DFT results

Crystal & Space group & Case & Theory & Remark & Result \\
\hline
Cd$_{0.114}$Mg$_{0.886}$Te & F$\bar{4}$3m, no. 216 & chemically disordered alloy & r²SCAN+rVV10 & - & mean nearest-neighbor Cd–Te bond distance 2.83 Å; mean nearest-neighbor Mg–Te bond distance 2.79 Å \\
trigonal Ge$_{2}$Sb$_{2}$S$_{5}$ & P$\bar{3}$m1, no. 164 & (11$\bar{2}$1) surface plane, top layer S, then Ge & r²SCAN+rVV10 & - & outward displacement of the outermost S atoms relative to the slab centre -0.31 Å \\
orthorhombic Ba(NO$_{3}$)Cl & Pnma, no. 62 & Y incorporated on the Ba sublattice (YBa) & r²SCAN with HSE06 band edges & further charges may be stable & (+/-) charge transition level above the VBM 3.61 eV; (+/-) charge transition level below the CBM 1.29 eV \\
zinc-blende GaSb & F$\bar{4}$3m, no. 216 & diffusion of interstitial Li, +1 charge state & r2SCAN & - & energy barrier for three-dimensional migration 0.40 eV \\
GeNb2Te4 & P21/c & interstitial H, in the growth that favours it most & r²SCAN+rVV10 with HSE06 band edges & - & formation energy with the Fermi level at midgap 1.68 eV \\
monoclinic ordered CaHf$_{0.5}$Zr$_{0.5}$O$_{3}$ & P2$_{1}$/c, no. 14 & Li incorporated on the Ca sublattice (LiCa) & r²SCAN with HSE06 band edges & - & zero-phonon line for electron capture in charge state 0 4.89 eV; Franck-Condon shift d$_{FC}$ for capture of an electron by a center of charge 0 1.27 eV; average vibrational quantum for electron capture by a centre of charge 0 50 meV; lower bound to the Huang-Rhys S factor for electron capture at a centre in charge state 0 25.3; classical NMP barrier (e⁻ capture, initial charge state 0) 2.57 eV; luminescence band maximum for radiative capture of an electron by the defect with charge 0 3.61 eV \\
orthorhombic Ga$_{2}$GeO$_{5}$ & Pnnm, no. 58 & (1 0 1) surface plane, top layer O, then O and GaGe & r2SCAN & - & surface energy per unit area 0.99 J m-2 \\
SrV3O7 & Pmmn & (101) surface, ending in O (out of VO) over 2 O, Sr, V (out of VO) and 2 O & r²SCAN+U & - & outward displacement of the outermost O atoms relative to the slab centre -0.33 Å \\